| formula | case | theory | remark | result |
|---|---|---|---|---|
| clean InP(110) slab | reaction Zn(C2H5)2(g) → ZnC2H5* + C2H5* (dissociative adsorption; ZnC2H5 goes to the P atom and C2H5 to the In atom) at two bonded surface atoms (bare In and bare P), 1.47 nm² cell | r2SCAN+rVV10 | charges from the smooth valence density | transition-state Bader charge of the reacting phosphorus atom -0.96 e; transition-state Bader charge of the reacting indium atom 0.93 e; transition-state Bader charge of the reacting zinc atom 0.78 e; transition-state Bader charge of the reacting carbon atom -0.35 e |
| amorphous SiO2 with 4.1 OH per nm² | reaction O-H* + O-PCl2* → (O)2PCl* + HCl (later ligand exchange; following O-H* + PCl3 → O-PCl2* + HCl; the grafted P is bonded to one O of the surface), 1.45 nm² cell | r2SCAN+rVV10 | one patch of a glass that a learned potential made | transition-state Bader charge of the reacting P atom 1.82 e; transition-state Bader charge of the reacting Cl atom -0.62 e |